First-principles data

1. In3Al2NSb4 in C2: DFT-HSE06 theoretical band gap 0.25 eV
2. Nb5W2 in R-3m: DFT-r2SCAN ρ_calc 11.40 g/cm3, avg. NN distance r_NN 2.768 Å, a 4.614 Å, c-axis length 19.72 Å, ⟨d⟩ from the Nb site to its 8 NNs 2.832 Å
3. Pd8InSn2 in C2/m, on the lattice of Au8InSn2: DFT-r2SCAN bulk modulus 41 GPa
4. ordered MgTe0.2Se0.8 in No. 71: DFT-r2SCAN bulk modulus 63 GPa
5. Pt2Ag5Au5 in Pmmm, +2% uniaxial strain along [010]: EAM (force field) volume 16.4 A^3/atom
6. Pd5Au in P4/mmm: MS0 volume 14.9 A^3/atom
7. ordered Ta0.5Nb0.5N in No. 44, -2% biaxial strain in the (001) plane: DFT-PBEsol volume 10.3 A^3/atom
8. α-NbO2 in I41/a, +3.6% shear strain between [001] and [110]: DFT-HSE06 (remark: without LO-TO splitting) highest-frequency Γ mode without LO–TO splitting 836 cm^-1
9. HfNiCuAl in No. 164: RPA@r2SCAN ΔE_f -0.47 eV/atom
10. Fe6AlGe2 in No. 189: DFT-PBEsol ΔE_f -0.10 eV/atom
11. Cs6BiSbSe6 in No. 160: DFT (LDA) theoretical E_g (direct) 1.674 eV
12. ordered Cr2In0.5Ga0.5 in No. 129: r2SCAN+rVV10 (remark: doubtful) theoretical band gap 0.00 eV